Computed values

non-crystalline In–Ga–Zn oxide with [In]:[Ga]:[Zn] = 1:3:6, O atom (bonded to 1 Ga and 2 Zn; 3.87 Å from the defect) at interstitial H (charge +1; as a hydroxyl; nearest metals Ga at 2.4 Å, Zn at 2.4 Å, Zn at 2.6 Å, Ga at 3.2 Å and Zn at 3.4 Å); LAK on r2SCAN geometries (remark: such values missed their lab check; a learned potential made the glass); ¹⁷O NMR quadrupolar coupling parameter C_Q 3.77 MHz
non-crystalline In–Ga–Zn oxide with [In]:[Ga]:[Zn] = 2:1:1, O atom (bonded to 3 In and 1 Ga; 3.89 Å from the defect) at interstitial H (charge +1; as a hydroxyl; nearest metals Ga at 2.4 Å, In at 2.5 Å, Zn at 2.6 Å, In at 2.6 Å and Zn at 3.0 Å); HSE06 on r2SCAN geometries (remark: such values missed their lab check; a learned potential made the glass); ¹⁷O NMR quadrupolar coupling parameter C_Q 1.98 MHz